VWIr2 in Imma / PET-OMat-S (machine-learned potential) (remark: doubtful: the cell and its end members may not have kept one structure) / excess enthalpy over a mechanical mixture of Cmmm VIr and Cmmm WIr: 16.00 meV/atom